First-principles data

Calculations on tetragonal MoSi2 (I4/mmm, no. 139) (0.2 at% Mo above stoichiometry) with PBEsol + dilute-defect thermodynamics (remark: the same calculation in r2SCAN missed its lab check on diffusion in compounds; may not be converged with the cell's size) yield an effective activation energy at 300 °C of diffusion by the Si vacancy, formation plus migration (in the basal plane) of 1.58 eV, an effective activation energy at 300 °C of diffusion by the Mo antisite-vacancy pair, formation plus migration (in the basal plane) of 1.25 eV and an effective activation energy at 300 °C of diffusion by the Si interstitial, formation plus migration (in the basal plane) of 6.89 eV.